Simulation summary

Q: What does BEEF-vdW give for Ga3PAs2 [C2/c]?
A: The mean density of states in a window of roughly ±0.4 eV centred on EF is 0.468 states/eV per atom and the energy measured from that of the C2/m ordering with an unlike-pair fraction of 56% is -3.863 meV atom⁻¹.

Q: What does N12 give for FeCoSi [No. 62] (+2.4% biaxial strain in the (010) plane, other dimensions held)?
A: The mean density of states in a window of roughly ±0.4 eV centred on EF is 1.165 states/eV per atom, the spin polarization near EF is -35.81 % and the maximum local spin moment is 1.673 Bohr magnetons.

Task: estimate the r2SCAN+rVV10+SOC result for Ru₄CoIr₇ [No. 5] (-1.2% uniaxial strain along [010]).
Answer: mean density of states in a window of roughly ±0.4 eV centred on EF 0.940 states/eV per atom

Task: estimate the DFT-PBEsol result for Ni4Te3SO4 [I4mm] (spins ferromagnetic).
Answer: mean density of states in a window of roughly ±0.4 eV centred on EF 0.652 states/eV per atom, spin polarization near EF -12.23 % and maximum local spin moment 0.878 Bohr magnetons

Task: estimate the AM05 result for Cr₂NbVO₈ [No. 10].
Answer: mean density of states in a window of roughly ±0.4 eV centred on EF 0.328 states/eV per atom, spin polarization near EF 89.75 % and maximum local spin moment 2.333 Bohr magnetons

Q: What does DFT (LDA) give for In₅Zn [No. 51]?
A: The mean density of states in a window of roughly ±0.4 eV centred on EF is 0.425 states/eV per atom.

Q: What does PBEsol+SOC give for Mn₅Cu [No. 65]?
A: The mean density of states in a window of roughly ±0.4 eV centred on EF is 1.228 states/eV per atom, the maximum local spin moment is 3.266 Bohr magnetons and the largest magnitude of the atomic orbital moment μL is 0.010 Bohr magnetons.

Task: estimate the DFT (r2SCAN) result for Fe₉Se₈ [No. 225] (remark: doubtful).
Answer: mean density of states in a window of roughly ±0.4 eV centred on EF 0.657 states/eV per atom, spin polarization near EF 5.47 % and maximum local spin moment 2.705 Bohr magnetons

Q: What does DFT-PBEsol give for Ta₄MoRuC₂N₄ [No. 8] (+1.5% biaxial strain in the (001) plane)?
A: The mean density of states in a window of roughly ±0.4 eV centred on EF is 0.447 states/eV per atom, the energy difference ΔE with respect to the unstrained lattice is 6.930 meV atom⁻¹ and the avg. in-plane stress (+ = tension) is 6.232 GPa.

Task: estimate the DFT (r2SCAN) result for Sn₇Ge₆Si [No. 160].
Answer: mean density of states in a window of roughly ±0.4 eV centred on EF 0.067 states/eV per atom

Q: What does hybrid DFT (HSE06) give for Pd₆AgAuZn₄ [No. 139]?
A: The mean density of states in a window of roughly ±0.4 eV centred on EF is 0.188 states/eV per atom.

Task: estimate the DFT-PBEsol result for AgSnZnMnSe₄ [No. 5] (spins up-up-down).
Answer: mean density of states in a window of roughly ±0.4 eV centred on EF 0.287 states/eV per atom, spin polarization near EF 0.12 %, maximum local spin moment 3.837 Bohr magnetons and E − E(FM start) 73.73 meV per Mn atom

Q: What does DFT-PBEsol give for Ge5Si5C2 [Cm] (+2.4% uniaxial strain along [010])?
A: The mean density of states in a window of roughly ±0.4 eV centred on EF is 0.169 states/eV per atom, the energy difference ΔE with respect to the unstrained lattice is 3.159 meV atom⁻¹ and the uniaxial stress (tension positive) is 2.469 GPa.

Task: estimate the DFT (LDA) result for Ca₅Au₂ [No. 15].
Answer: mean density of states in a window of roughly ±0.4 eV centred on EF 0.828 states/eV per atom

Task: estimate the DFT-PBEsol result for Zr₆FeCu₅ [No. 71] (on the lattice of Zr6FeCd5).
Answer: mean density of states in a window of roughly ±0.4 eV centred on EF 1.069 states/eV per atom, spin polarization near EF -3.69 % and maximum local spin moment 1.091 Bohr magnetons

Task: estimate the DFT (r2SCAN) result for ZnLa₅S₈ [No. 82].
Answer: mean density of states in a window of roughly ±0.4 eV centred on EF 0.231 states/eV per atom

Task: estimate the DFT-PBEsol result for CrInTe₄ [No. 10] (-4.5% uniaxial strain along [010]).
Answer: mean density of states in a window of roughly ±0.4 eV centred on EF 0.523 states/eV per atom, maximum local spin moment 2.492 Bohr magnetons and uniaxial stress (tension positive) -1.924 GPa

Q: What does DFT-PBEsol give for Y₂CrTeO₈ [No. 65]?
A: The mean density of states in a window of roughly ±0.4 eV centred on EF is 0.234 states/eV per atom, the spin polarization near EF is 93.69 % and the maximum local spin moment is 1.982 Bohr magnetons.

Q: What does vdW-DF-cx give for Ti₈SiC₃ [No. 166] (+2.4% biaxial strain in the (10-10) plane)?
A: The mean density of states in a window of roughly ±0.4 eV centred on EF is 0.744 states/eV per atom.

Task: estimate the DFT (LDA) result for Sc9Al3N2 [P-3m1] (remark: doubtful: the average over energy may be far from the value at the Fermi level itself, and can even change the other way).
Answer: mean density of states in a window of roughly ±0.4 eV centred on EF 0.780 states/eV per atom

Task: estimate the GFN1-xTB (tight binding) result for NbS2 [Pa-3] (remark: doubtful: this method may have relaxed the cell to another structure than the given one).
Answer: mean density of states in a window of roughly ±0.4 eV centred on EF 2.238 states/eV per atom, arithmetic mean of the Voigt and Reuss shear moduli 18.69 GPa, polycrystalline Young's modulus (Hill) 51.84 GPa and E − E(P63/mmc) 8.99 meV atom⁻¹

Task: estimate the SCAN+rVV10 result for Sn₃Ge₁₂C [No. 156].
Answer: mean density of states in a window of roughly ±0.4 eV centred on EF 0.139 states/eV per atom

Task: estimate the DFT-PBEsol result for ordered CuS₀.₅Te₀.₅ [No. 160].
Answer: mean density of states in a window of roughly ±0.4 eV centred on EF 0.693 states/eV per atom

Task: estimate the DFT-PBEsol result for WFeRu₆ [No. 123] (+1.12% shear strain between [001] and [110]) (remark: not the ground state).
Answer: mean density of states in a window of roughly ±0.4 eV centred on EF 1.124 states/eV per atom, maximum local spin moment 1.762 Bohr magnetons, energy difference ΔE with respect to the unstrained lattice 1.130 meV atom⁻¹ and σ_shear 2.417 GPa